- strontium mercury lead selenide SrHgPbSe₃ (space group P6̄), cell parameters taken from CaHgPbSe₃: DFT-PBE average nearest-neighbor distance 2.855 Å, mean distance d_avg of the 6 nearest atoms from the Sr site 3.094 Å
- Hf₂TiSiO₈ (space group I4̄m2), strained +3.6% in shear between [110] and [001]: DFT-PBEsol average nearest-neighbor distance 1.777 Å, shortest Hf nearest-neighbour distance 2.062 Å, largest Hf–ligand distance in the first coordination shell 2.353 Å
- In₆GaPAs₆ (space group Imm2), strained +1.2% in shear between [010] and [001]: DFT-PBE average nearest-neighbor distance 2.621 Å, shortest As nearest-neighbour distance 2.539 Å, largest As–ligand distance in the first coordination shell 2.675 Å
- MoSi₃C₄ (space group P3m1), strained +4.5% in shear between [112̄0] and [11̄00]: DFT-PBEsol average nearest-neighbor distance 1.890 Å, shortest Si nearest-neighbour distance 1.871 Å, largest Si–ligand distance in the first coordination shell 1.918 Å